rhombohedral strontium technetium nitride (Sr₃TcN₃) (space group #148) by r2SCAN meta-GGA => Sr 4d projected DOS at the Fermi level (states/eV per Sr atom) 0.15, Tc 4d projected DOS at the Fermi level (states/eV per Tc atom) 0.28, N 2p projected DOS at the Fermi level (states/eV per N atom) 0.054